First-principles data

According to r²SCAN+rVV10, an isolated slab with 6 metal-atom layers built from bulk ferroelectric Pca21 ZrO2 in the (001) orientation (polar axis c, with 1 × (O²⁻ added on the positive face and O²⁻ taken off on the negative face) per 27 Å² cell, faces named by its polarization as cut) (remark: not checked against measurements; the film left that phase as it relaxed, and what it became depends on the search; rough, as the bare film leaves this phase) has an energy change from the bare film (per pair of charges put on the faces, negative if favorable) of 0.000 eV.